Compound	Space group	Case	Method	Remark	Result
GeLaNV	P4/nmm, #129	-	PBEsol+DMFT	-	largest persistent d-electron local moment in the paramagnet 0.328 μ_B; largest unscreened (instantaneous) d-shell local moment 1.942 μ_B; mass enhancement m*/m 1.267
BaK2O4Pt	I-4m2, #119	+2% biaxial strain in the (001) plane	SCAN	-	near-Fermi-level density of states (DOS, window half-width ≈ 0.2 eV) 1.418 states/eV per atom; strain energy 6.942 meV per atom; average of the two in-plane principal stresses (tension taken as positive) 3.323 GPa
Hf3In	P63/mmc, #194	-	LAK	-	formation energy -0.1 eV atom⁻¹
Al4As4HgSe	R3m, #160	-	DFT (PBEsol)	-	formation energy -0.4 eV atom⁻¹
AuBaSn	P63/mmc, #194	-	PBEsol+D3(BJ)	-	near-Fermi-level density of states (DOS, window half-width ≈ 0.2 eV) 1.078 states/eV per atom
Ga4O12ScY3	Pm, #6	-	DFT (PBEsol)	-	formation energy -2.8 eV atom⁻¹
CoMo3Ni2Si3	P3m1, #156	on the lattice of Nb3CoNi2Si3	MS-B86bl	doubtful	near-Fermi-level density of states (DOS, window half-width ≈ 0.2 eV) 0.617 states/eV per atom
Ga2Mg3O6	R3m, #160	-	DFT (PBEsol)	-	formation energy -2.3 eV atom⁻¹
Sr6SSe3Te2	C2/m	-	DFT (PBEsol)	-	directionally averaged hole effective mass (harmonic mean) 0.398 m₀
Co4Pt3	I4/mmm, #139	-	DFT (PBEsol)	-	near-Fermi-level density of states (DOS, window half-width ≈ 0.2 eV) 0.974 states/eV per atom; spin polarization near the Fermi level -51.98 %; maximum atom-resolved spin moment 1.843 μ_B
Cu6GeRb2Sn	R3m, #160	-	r2SCAN-L	doubtful: it includes the strain energy of another functional's geometry	formation energy 0.2 eV atom⁻¹
CaSe3Sn2	P-3m1, #164	-	DFT (PBEsol)	-	volume per atom 26 Å³/atom
Nb2NiV	Ama2, #40	+1.6% uniaxial strain along [010], other dimensions held	r2SCAN meta-GGA	-	average nearest-neighbor distance 2.531 Å; d_min(V–first shell) 2.459 Å; longest V bond length in the first coordination shell 3.081 Å
Ba2GaIn3Ni4	P-4m2, #115	-	DFT-LDA	doubtful	near-Fermi-level density of states (DOS, window half-width ≈ 0.2 eV) 0.802 states/eV per atom
Hg2BeSTe2	I-4m2	-	optPBE-vdW	without LO-TO splitting	highest phonon wavenumber at q = 0 (without LO–TO splitting) 423 cm-1
IrMoNi	P21/m, #11	-0.5% biaxial strain in the (001) plane	HSE06 hybrid DFT	-	computed bandgap energy 0.0 eV
Li5MnNa3O6	Cmc21, #36	-	PBE+U	-	net spin moment 0.2 Bohr magnetons per atom
AlC2Ti3	P63/mmc, #194	-	HSE03	-	near-Fermi-level density of states (DOS, window half-width ≈ 0.4 eV) 0.244 states/eV per atom
C2Lu2N4O	C2/c, #15	-1.5% biaxial strain in the (001) plane, other dimensions held	DFT (PBEsol)	-	computed minimum direct band gap 3.640 eV
AlCo3RhTi3	C2221, #20	-	PBEsol+DMFT	-	largest persistent d-electron local moment in the paramagnet 0.517 μ_B; largest unscreened (instantaneous) d-shell local moment 1.595 μ_B; mass enhancement m*/m 1.665
C42H24N16Se2	P-1, #2	-	r2SCAN+rVV10	-	volume per atom 11 Å³/atom
Ag3F7Zr	R3m, #160	-	HSE06 hybrid DFT	-	conduction-band effective mass 0.63 m₀
Ti5Si	Cmmm	-	MACE-MPA-0 (machine-learned potential)	-	formation energy -0.3 eV atom⁻¹
Bi2Cu2In3	C2/m, #12	on the lattice of Cu2In3Sn2	HSE06 hybrid DFT	-	computed bandgap energy 0.0 eV
Al3NiPt2	Ibam, #72	-	HSE06 hybrid DFT	doubtful: it includes the strain energy of another functional's geometry	total energy with respect to the P-4m2-ordered phase 19.08 meV per atom
AlMg2O6Ta	R3, #146	on the lattice of Mg2ScTaO6	MACE-MPA-0 (machine-learned potential)	-	B0 98 GPa
HfS4Sn	P-3m1, #164	on the lattice of HfTiS4	TASK	doubtful	directionally averaged hole effective mass (harmonic mean) 2.290 m₀
Sn3PbO8	Immm	-	DFT (PBEsol)	-	volume per atom 13 Å³/atom
Br5Cs2IMo	I4mm, #107	-	SevenNet-l3i5 (machine-learned potential)	-	B0 8 GPa
Au2CTi2	R-3m, #166	-	HSE06 hybrid DFT	-	formation energy -0.6 eV atom⁻¹
NiAs-type AlP	P63/mmc, #194	-	WC	-	near-Fermi-level density of states (DOS, window half-width ≈ 0.2 eV) 0.162 states/eV per atom; average vF 6.170 10⁵ m/s
Fe5GaV4	P4/mmm, #123	-	OFR2	-	net spin moment 0.3 Bohr magnetons per atom